Computed values

Hf₄Se₇S (Cm) was studied in DFT-r2SCAN, where its calculated direct band gap equals 0.897 eV.
Mg2Si (Fm-3m) was studied in WC (remark: doubtful: the gap is so narrow that the bands may be crossed or inverted), where its calculated direct band gap equals 1.862 eV. Measurements on Mg2Si (Fm-3m) find a smallest direct gap of 2.17 eV.
Within DFT-HSE06, K2Na2TiTe4 (C222) (+1% biaxial strain in the (100) plane) is found to have a calculated direct band gap of 2.232 eV, a strain energy Es of 0.347 meV/atom and an average of the two in-plane principal stresses (tension taken as positive) of 0.133 GPa.
Within DFT-r2SCAN, scheelite-type YVO₄ (I4₁/a) (+1% uniaxial strain parallel to [001]) is found to have a calculated direct band gap of 3.183 eV. When unstrained YVO4 (I41/amd) is measured, the band gap is 3.7 eV (phosphor host, Eu activated).